DFT results

Crystal; Symmetry; Functional; Theoretical minimum direct band gap [eV]
W4Te7Se; Cm; HSE06@PBE; 1.289
SrPdF₆; R3̄m; DFT-HSE06; 4.394